Calculated properties

Q: What does DFT (PBE) give for HfZrSn2O8 [Pmmm, no. 47]?
A: The hole effective mass mh* harmonically averaged over directions is 1.784 m_e, the Voigt–Reuss–Hill shear modulus is 90.61 GPa and the polycrystalline Young's modulus (Hill) is 233.8 GPa.